{"formula": "CeUSb2", "sg": "Fd-3m", "xc": "DFT (r2SCAN)", "mass per unit volume [g/cm3]": 7.88, "E_compound − E_competing phases [meV per atom]": 16, "cohesive energy per atom [eV per atom]": 4.69, "DOS(E_F) [per eV per atom]": 0.30}